Computed values

Q: What does r²SCAN give for orthorhombic potassium lithium gallium arsenide K2LiGaAs2 (space group Cmce, No. 64)?
A: The incompressibility is 28 GPa.

Q: What does PBEsol, with HSE06's band energies give for cubic copper tantalum telluride (space group P-43m, No. 215)?
A: The share of electron resistivity from LA and TA phonon scattering (nearest 5%) is 5 %, the electron momentum relaxation time is 49 fs, the mobility of electrons along the most favourable axis, calculated with full matrix elements is 58 cm² V⁻¹ s⁻¹, the absolute value of the Seebeck coefficient S at n = 10¹⁸ cm⁻³ (n-type, same model) is 580 μV K⁻¹, the electron density-of-states effective mass (HSE06) is 3.08 m_e and the n-type weighted mobility μn(md*/m0)^(3/2) is 310 cm² V⁻¹ s⁻¹.

Q: What does r²SCAN give for orthorhombic TiFe6Ga6 intermetallic (space group Immm, No. 71)?
A: The formation enthalpy is -0.21 eV/atom.

Task: estimate the HSE06 result for orthorhombic potassium copper bromide K2CuBr3 (space group Pnma, No. 62).
Answer: calculated E_gap 3.55 eV